First-principles data

With rev-vdW-DF2, we obtain for ordered W₀.₂₅Mo₀.₇₅SeTe [Pm, no. 6] ((001) plane strained biaxially by +2.25%) a calculated minimum direct band gap of 0.904 eV.
Calculations on SnZrSi₂O₈ [Amm2, no. 38] (external pressure of 1.5 GPa) with PET-MAD-S 1.6 (machine-learned potential) yield an average volume per atom of 10.8 Å³/atom.